When orthorhombic Cu2ZnGeS4 [Ama2] is calculated with PET-MAD-S 1.6 (machine-learned potential), the bulk modulus B is 75 GPa.
When tetragonal Ni5Mn3 intermetallic [I4/mmm] is calculated with r²SCAN, the DOS within ~0.2 eV of E_F is 0.864 states/eV per atom, the degree of spin polarisation around E_F is -64.49 % and the largest on-site spin moment is 3.771 μ_B.
We ran PET-MAD-S 1.6 (machine-learned potential) on tetragonal hafnium niobium carbide (Hf4NbC4) [I4/m] ((001) biaxial strain, ε = -1%) and found that its cell volume per atom is 13.2 Å³/atom.
When tetragonal iron cobalt aluminum silicide (Fe2Co2Al3Si) [P4/mmm] is calculated with MS-PBEl, the DOS within ~0.2 eV of E_F is 0.573 states/eV per atom, the degree of spin polarisation around E_F is -23.91 % and the largest on-site spin moment is 0.455 μ_B.
We ran HSEsol on triclinic C7H8O2Te [P-1] (ε_[010] = -1.5%, uniaxial) and found that its theoretical minimum direct band gap is 2.932 eV.
When tetragonal Mn2Co4GeSb [P4/mmm] is calculated with PBEsol (remark: doubtful), the degree of spin polarisation around E_F is 56.16 %.
We ran r²SCAN on rhombohedral H2TaNbO6 [R3] and found that its enthalpy of formation is -2.10 eV atom⁻¹.
We ran PBEsol on orthorhombic strontium copper oxide (SrCu2O3) [Pmmn] ((010) biaxial strain, ε = -0.8%) and found that its a is 3.891 Å, its b is 11.49 Å, its length of lattice vector c is 3.471 Å, its crystal density is 5.621 g cm⁻³, its average nearest-neighbor distance is 2.011 Å and its d_min(O–first shell) is 1.891 Å.
We ran PBEsol on rhombohedral In2Ga2SeTe3 [R3m] ((0001) biaxial strain, ε = -3.6%) (remark: doubtful) and found that its DOS within ~0.2 eV of E_F is 0.370 states/eV per atom and its E(ε) − E(0) is 15.73 meV/atom.
We ran r²SCAN on tetragonal Hf2Ir2Co2InSi [P-4m2] and found that its DOS within ~0.2 eV of E_F is 0.609 states/eV per atom.
We ran PBEsol on tetragonal AuBGeS4 [I-4] and found that its wavenumber of the lowest-lying optical phonon at the Brillouin zone centre (negative if imaginary) is 47.45 1/cm, its direction-averaged optical dielectric constant is 9.770 and its mean long-wavelength refractive index is 3.126.
We ran PET-OMat-S (machine-learned potential) on orthorhombic Al2SSe2 [Immm] and found that its enthalpy of formation is -0.77 eV atom⁻¹.
When tetragonal Au7Al intermetallic [I4/mmm] is calculated with PET-OMAD-S (machine-learned potential), the single-crystal elastic constant C44 is 28.08 GPa, the Poisson's ratio (Hill) is 0.434, the polycrystalline P-wave velocity is 3.249 km/s, the v_t (polycrystal) is 1.110 km/s and the elastic Debye temperature θ_D is 147.1 K.
We ran HSE06 on rhombohedral ordered Si0.4Ge0.6 [R3m] (at 1.5 GPa) and found that its relative volume variation is -1.718 %.
We ran HSE06 on Rb4ZnCdGeSn [Cm] (on the lattice of Rb4ZnCdPbSn) and found that its theoretical bandgap is 0.47 eV.
We ran SevenNet-0 (machine-learned potential) on monoclinic CoCu11 intermetallic [C2/m] ((010) biaxial strain, ε = +3%) and found that its E(ε) − E(0) is 11.84 meV/atom and its half-trace of the in-plane stress tensor (compression negative) is 5.357 GPa.